compound; symmetry; functional; result
La8PTe4S3; No. 166; r2SCAN+rVV10; "bare plasma frequency ωpl 2.38 eV; square root of the mean-square Fermi velocity 4.35 ×10⁵ m/s; product of resistivity and mean free path 40.5 ×10⁻¹⁶ Ω m²; smallest principal plasma frequency 1.55 eV; maximum Drude plasma frequency 2.70 eV; ρλ product along the best axis 32.2 ×10⁻¹⁶ Ω m²"
LaHfRh; P4/nmm; DFT-r2SCAN; "bare plasma frequency ωpl 4.41 eV; square root of the mean-square Fermi velocity 4.27 ×10⁵ m/s; product of resistivity and mean free path 11.3 ×10⁻¹⁶ Ω m²; smallest principal plasma frequency 4.04 eV; maximum Drude plasma frequency 5.07 eV; ρλ product along the best axis 9.26 ×10⁻¹⁶ Ω m²"
Sc3Co7Al2; No. 166; DFT-r2SCAN; "bare plasma frequency ωpl 2.03 eV; square root of the mean-square Fermi velocity 1.75 ×10⁵ m/s; product of resistivity and mean free path 23.2 ×10⁻¹⁶ Ω m²; smallest principal plasma frequency 2.02 eV; maximum Drude plasma frequency 2.04 eV; ρλ product along the best axis 21.1 ×10⁻¹⁶ Ω m²"
Hf5Ge2Si2; No. 64; DFT-r2SCAN; "bare plasma frequency ωpl 2.72 eV; square root of the mean-square Fermi velocity 3.00 ×10⁵ m/s; product of resistivity and mean free path 21.3 ×10⁻¹⁶ Ω m²; smallest principal plasma frequency 2.50 eV; maximum Drude plasma frequency 2.93 eV; ρλ product along the best axis 18.3 ×10⁻¹⁶ Ω m²"
Sc4Au3Zn; No. 166; DFT-r2SCAN; "bare plasma frequency ωpl 4.29 eV; square root of the mean-square Fermi velocity 4.72 ×10⁵ m/s; product of resistivity and mean free path 13.2 ×10⁻¹⁶ Ω m²; smallest principal plasma frequency 3.89 eV; maximum Drude plasma frequency 4.48 eV; ρλ product along the best axis 12.5 ×10⁻¹⁶ Ω m²"
Ho2Ni3Si5; No. 72; DFT-r2SCAN; "bare plasma frequency ωpl 3.33 eV; square root of the mean-square Fermi velocity 5.16 ×10⁵ m/s; product of resistivity and mean free path 24.6 ×10⁻¹⁶ Ω m²; smallest principal plasma frequency 2.66 eV; maximum Drude plasma frequency 3.70 eV; ρλ product along the best axis 19.9 ×10⁻¹⁶ Ω m²"
LaGa2Al2; P4/nmm; DFT-r2SCAN; "bare plasma frequency ωpl 4.41 eV; square root of the mean-square Fermi velocity 6.36 ×10⁵ m/s; product of resistivity and mean free path 17.8 ×10⁻¹⁶ Ω m²; smallest principal plasma frequency 3.95 eV; maximum Drude plasma frequency 4.62 eV; ρλ product along the best axis 17.1 ×10⁻¹⁶ Ω m²"
CaNi5As3; Cmcm; DFT-r2SCAN; "bare plasma frequency ωpl 2.45 eV; square root of the mean-square Fermi velocity 2.65 ×10⁵ m/s; product of resistivity and mean free path 23.9 ×10⁻¹⁶ Ω m²; smallest principal plasma frequency 2.03 eV; maximum Drude plasma frequency 2.91 eV; ρλ product along the best axis 18.4 ×10⁻¹⁶ Ω m²"
ScCrPd6; No. 123; DFT-r2SCAN; "bare plasma frequency ωpl 3.26 eV; square root of the mean-square Fermi velocity 2.69 ×10⁵ m/s; product of resistivity and mean free path 14.9 ×10⁻¹⁶ Ω m²; smallest principal plasma frequency 3.10 eV; maximum Drude plasma frequency 3.33 eV; ρλ product along the best axis 13.9 ×10⁻¹⁶ Ω m²"
PdPt6Ge; No. 69; DFT-r2SCAN; "bare plasma frequency ωpl 4.36 eV; square root of the mean-square Fermi velocity 3.02 ×10⁵ m/s; product of resistivity and mean free path 9.09 ×10⁻¹⁶ Ω m²; smallest principal plasma frequency 3.68 eV; maximum Drude plasma frequency 5.24 eV; ρλ product along the best axis 6.68 ×10⁻¹⁶ Ω m²"
Mn3SiC; No. 63; DFT-r2SCAN; "bare plasma frequency ωpl 3.22 eV; square root of the mean-square Fermi velocity 3.48 ×10⁵ m/s; product of resistivity and mean free path 18.1 ×10⁻¹⁶ Ω m²; smallest principal plasma frequency 2.37 eV; maximum Drude plasma frequency 3.77 eV; ρλ product along the best axis 13.2 ×10⁻¹⁶ Ω m²"
Pd8CuP2; No. 12; DFT-r2SCAN; "bare plasma frequency ωpl 4.06 eV; square root of the mean-square Fermi velocity 4.67 ×10⁵ m/s; product of resistivity and mean free path 15.1 ×10⁻¹⁶ Ω m²; smallest principal plasma frequency 3.72 eV; maximum Drude plasma frequency 4.29 eV; ρλ product along the best axis 13.9 ×10⁻¹⁶ Ω m²"
Co2Ni; No. 71; DFT-r2SCAN; "bare plasma frequency ωpl 7.10 eV; square root of the mean-square Fermi velocity 4.37 ×10⁵ m/s; product of resistivity and mean free path 6.02 ×10⁻¹⁶ Ω m²; smallest principal plasma frequency 6.71 eV; maximum Drude plasma frequency 7.50 eV; ρλ product along the best axis 5.30 ×10⁻¹⁶ Ω m²"
KMn5Se8; No. 12; DFT-r2SCAN; "bare plasma frequency ωpl 1.63 eV; square root of the mean-square Fermi velocity 2.28 ×10⁵ m/s; product of resistivity and mean free path 47.6 ×10⁻¹⁶ Ω m²; smallest principal plasma frequency 1.30 eV; maximum Drude plasma frequency 1.98 eV; ρλ product along the best axis 37.4 ×10⁻¹⁶ Ω m²"
MgTiCu4; No. 123; DFT-r2SCAN; "bare plasma frequency ωpl 3.76 eV; square root of the mean-square Fermi velocity 4.10 ×10⁵ m/s; product of resistivity and mean free path 15.3 ×10⁻¹⁶ Ω m²; smallest principal plasma frequency 2.36 eV; maximum Drude plasma frequency 4.30 eV; ρλ product along the best axis 11.9 ×10⁻¹⁶ Ω m²"
YPtCuSi2; No. 129; DFT-r2SCAN; "bare plasma frequency ωpl 5.44 eV; square root of the mean-square Fermi velocity 8.09 ×10⁵ m/s; product of resistivity and mean free path 13.9 ×10⁻¹⁶ Ω m²; smallest principal plasma frequency 4.36 eV; maximum Drude plasma frequency 5.90 eV; ρλ product along the best axis 11.8 ×10⁻¹⁶ Ω m²"
Zr5PtSb3; P63/mcm; DFT-r2SCAN; "bare plasma frequency ωpl 2.75 eV; square root of the mean-square Fermi velocity 3.38 ×10⁵ m/s; product of resistivity and mean free path 24.9 ×10⁻¹⁶ Ω m²; smallest principal plasma frequency 2.06 eV; maximum Drude plasma frequency 3.77 eV; ρλ product along the best axis 13.7 ×10⁻¹⁶ Ω m²"
Cu7Ag3; No. 123; DFT-r2SCAN; "bare plasma frequency ωpl 8.53 eV; square root of the mean-square Fermi velocity 11.2 ×10⁵ m/s; product of resistivity and mean free path 7.73 ×10⁻¹⁶ Ω m²; smallest principal plasma frequency 8.18 eV; maximum Drude plasma frequency 8.70 eV; ρλ product along the best axis 7.24 ×10⁻¹⁶ Ω m²"
NbMnRuIr; No. 216; DFT-r2SCAN; "bare plasma frequency ωpl 3.19 eV; square root of the mean-square Fermi velocity 6.30 ×10⁵ m/s; product of resistivity and mean free path 32.1 ×10⁻¹⁶ Ω m²; spin polarization of the current -7 %"
GdYO2; No. 194; DFT-r2SCAN; "bare plasma frequency ωpl 0.75 eV; square root of the mean-square Fermi velocity 2.30 ×10⁵ m/s; product of resistivity and mean free path 221 ×10⁻¹⁶ Ω m²; smallest principal plasma frequency 0.17 eV; maximum Drude plasma frequency 0.91 eV; ρλ product along the best axis 151 ×10⁻¹⁶ Ω m²"
HfAuIn2; P4/mmm; DFT-r2SCAN; "bare plasma frequency ωpl 5.03 eV; square root of the mean-square Fermi velocity 7.21 ×10⁵ m/s; product of resistivity and mean free path 15.3 ×10⁻¹⁶ Ω m²; smallest principal plasma frequency 4.91 eV; maximum Drude plasma frequency 5.25 eV; ρλ product along the best axis 13.2 ×10⁻¹⁶ Ω m²"
Ti6NiGa2; No. 189; DFT-r2SCAN; "bare plasma frequency ωpl 1.47 eV; square root of the mean-square Fermi velocity 1.62 ×10⁵ m/s; product of resistivity and mean free path 39.6 ×10⁻¹⁶ Ω m²; smallest principal plasma frequency 1.27 eV; maximum Drude plasma frequency 1.81 eV; ρλ product along the best axis 30.3 ×10⁻¹⁶ Ω m²"
Sc6PSe2S3; No. 12; DFT-r2SCAN; "bare plasma frequency ωpl 3.38 eV; square root of the mean-square Fermi velocity 4.64 ×10⁵ m/s; product of resistivity and mean free path 21.2 ×10⁻¹⁶ Ω m²; smallest principal plasma frequency 2.78 eV; maximum Drude plasma frequency 3.96 eV; ρλ product along the best axis 16.1 ×10⁻¹⁶ Ω m²"
ScGa2Al6; No. 12; DFT-r2SCAN; "bare plasma frequency ωpl 6.53 eV; square root of the mean-square Fermi velocity 7.88 ×10⁵ m/s; product of resistivity and mean free path 9.94 ×10⁻¹⁶ Ω m²; smallest principal plasma frequency 5.82 eV; maximum Drude plasma frequency 7.32 eV; ρλ product along the best axis 8.48 ×10⁻¹⁶ Ω m²"
La2PtSe; R-3m; r2SCAN+rVV10; "bare plasma frequency ωpl 2.47 eV; square root of the mean-square Fermi velocity 4.03 ×10⁵ m/s; product of resistivity and mean free path 34.1 ×10⁻¹⁶ Ω m²; smallest principal plasma frequency 1.64 eV; maximum Drude plasma frequency 2.79 eV; ρλ product along the best axis 27.1 ×10⁻¹⁶ Ω m²"
Y4AsPS2; P2/m; DFT-r2SCAN; "bare plasma frequency ωpl 4.76 eV; square root of the mean-square Fermi velocity 8.00 ×10⁵ m/s; product of resistivity and mean free path 18.1 ×10⁻¹⁶ Ω m²; smallest principal plasma frequency 4.62 eV; maximum Drude plasma frequency 4.86 eV; ρλ product along the best axis 17.2 ×10⁻¹⁶ Ω m²"
Mo2Ni8Pd; No. 12; DFT-r2SCAN; "bare plasma frequency ωpl 2.78 eV; square root of the mean-square Fermi velocity 1.82 ×10⁵ m/s; product of resistivity and mean free path 13.2 ×10⁻¹⁶ Ω m²; smallest principal plasma frequency 2.45 eV; maximum Drude plasma frequency 2.93 eV; ρλ product along the best axis 11.8 ×10⁻¹⁶ Ω m²"
Ti6Co5Pd; Immm; DFT-r2SCAN; "bare plasma frequency ωpl 3.62 eV; square root of the mean-square Fermi velocity 3.01 ×10⁵ m/s; product of resistivity and mean free path 12.1 ×10⁻¹⁶ Ω m²; smallest principal plasma frequency 3.43 eV; maximum Drude plasma frequency 3.86 eV; ρλ product along the best axis 10.3 ×10⁻¹⁶ Ω m²"
Sc2WRh9; No. 123; DFT-r2SCAN; "bare plasma frequency ωpl 4.78 eV; square root of the mean-square Fermi velocity 3.73 ×10⁵ m/s; product of resistivity and mean free path 9.31 ×10⁻¹⁶ Ω m²; smallest principal plasma frequency 4.31 eV; maximum Drude plasma frequency 5.00 eV; ρλ product along the best axis 8.47 ×10⁻¹⁶ Ω m²"
Sc4Ru2RhIn; No. 166; DFT-r2SCAN; "bare plasma frequency ωpl 4.05 eV; square root of the mean-square Fermi velocity 4.23 ×10⁵ m/s; product of resistivity and mean free path 13.6 ×10⁻¹⁶ Ω m²; smallest principal plasma frequency 4.02 eV; maximum Drude plasma frequency 4.06 eV; ρλ product along the best axis 13.3 ×10⁻¹⁶ Ω m²"
Sc4PdPtCu2; No. 166; DFT-r2SCAN; "bare plasma frequency ωpl 5.15 eV; square root of the mean-square Fermi velocity 5.20 ×10⁵ m/s; product of resistivity and mean free path 9.99 ×10⁻¹⁶ Ω m²; smallest principal plasma frequency 5.14 eV; maximum Drude plasma frequency 5.16 eV; ρλ product along the best axis 9.91 ×10⁻¹⁶ Ω m²"
LaMg2Pd2Ga2; No. 166; DFT-r2SCAN; "bare plasma frequency ωpl 4.83 eV; square root of the mean-square Fermi velocity 6.15 ×10⁵ m/s; product of resistivity and mean free path 13.8 ×10⁻¹⁶ Ω m²; smallest principal plasma frequency 3.48 eV; maximum Drude plasma frequency 5.37 eV; ρλ product along the best axis 11.7 ×10⁻¹⁶ Ω m²"